Computed values

VOF(100) surface in Pnma, d$_{slab}$ = 10.5 Å by HISS (remark: doubtful: it includes the strain energy of another functional's geometry) => surface energy 0.86 J/m²
Rb$_{2}$PdF$_{3}$Br(110) surface in Amm2, d$_{slab}$ = 5.4 Å by SevenNet-0 (machine-learned potential) (remark: doubtful: the cells may differ in a second way, such as a distortion that only some of them made, so their differences needn't come from the stated change) => surface energy 0.22 J/m²
Pb4SnS3Se2 in Imm2, (100) surface, 8.4 Å film by revTPSS (remark: doubtful: it includes the strain energy of another functional's geometry) => surface energy 0.29 J/m²
Nb$_{5}$S$_{2}$(110) surface in I4/mmm, d$_{slab}$ = 7.1 Å by r2SCAN+rVV10 => surface energy 1.88 J/m²
RuRhPt2Al4 in P4mm, (110) surface, 6.5 Å film by r²SCAN => surface energy 1.62 J/m²
CaRhZn(110) surface in Pnma, d$_{slab}$ = 11.1 Å by HSE06 (remark: doubtful: it includes the strain energy of another functional's geometry) => surface energy 1.14 J/m²
InAlTe$_{2}$(11-20) surface in R3m, d$_{slab}$ = 10.1 Å by PBEsol => surface energy 0.31 J/m²
Pd3Ag2Sn in P2/m, (001) surface, 6.9 Å film by rev-vdW-DF2 (remark: doubtful: it includes the strain energy of another functional's geometry) => surface energy 1.03 J/m²
Ba$_{4}$N$_{2}$HBr(11-20) surface in R-3m, d$_{slab}$ = 4.0 Å by TM (remark: doubtful: it includes the strain energy of another functional's geometry) => surface energy 0.36 J/m²
eta-TiNi3 in P63/mmc, (0001) surface, 6.2 Å film by MEAM (force field) => surface energy 2.10 J/m²
Ta$_{2}$VC$_{2}$(11-20) surface in R-3m, d$_{slab}$ = 9.2 Å by HSE06 (remark: doubtful: it includes the strain energy of another functional's geometry) => surface energy 3.64 J/m²
FeRhPdZn in F-43m, (110) surface, 4.2 Å film by HISS (remark: doubtful: it includes the strain energy of another functional's geometry) => surface energy 1.58 J/m²
CrIr$_{2}$Zn(110) surface in P4/mmm, d$_{slab}$ = 9.6 Å by r²SCAN (remark: doubtful: it includes the strain energy of another functional's geometry) => surface energy 2.62 J/m²
TiNi$_{5}$Cu$_{2}$(100) surface in I4/mmm, d$_{slab}$ = 7.2 Å by HSE06 (remark: doubtful: it includes the strain energy of another functional's geometry) => surface energy 2.12 J/m²
LaNb$_{2}$Al$_{4}$(100) surface in I4/mmm, d$_{slab}$ = 14.0 Å by r2SCAN+SOC => surface energy 1.60 J/m²
RhPt$_{2}$(001) surface in I4$_{1}$/amd, d$_{slab}$ = 11.6 Å by r2SCAN+SOC (remark: doubtful: it includes the strain energy of another functional's geometry) => surface energy 2.41 J/m²